| crystal | space group | case | functional | remark | CBM effective mass [mₑ] |
|---|---|---|---|---|---|
| Sr2AuAsO6 | C2/m | -0.75% biaxial strain in the (010) plane | PBEsol | doubtful | 3.44 |
| NaYSn2O6 | P4/mmm | using the NaLaSn2O6 cell parameters | r²SCAN+rVV10 | - | 0.25 |
| KLiMnCl6 | P312 | - | HSE06 | doubtful | 5.90 |
| AuRhS2 | P63/mmc | - | PBEsol | - | 0.34 |
| TlGaTe2 (thallium gallium telluride) | Ama2 | using the CsGaTe2 cell parameters | HSE06 | - | 0.59 |
| Mo3S4Se2 | Cm | (001) plane strained biaxially by +3%, remaining dimensions unchanged | rev-vdW-DF2 | - | 0.69 |
| CFN | I4mm | - | r²SCAN+D4 | - | 0.78 |
| LiLaO2 | R-3m | - | PBEsol | - | 1.53 |
| Sb2Si3S9 | P63/m | - | GLLB-SC | - | 0.84 |
| SiGe3N4O2 | P1 | - | r²SCAN+rVV10 | - | 0.37 |
| Cd3Mg3S2Se4 | P3m1 | -1% uniaxial strain parallel to [11-20] | r2SCAN | - | 0.19 |
| C4H10Cl2N10Zn | C2/c | P = 4 GPa | r²SCAN+rVV10 | doubtful | 8.57 |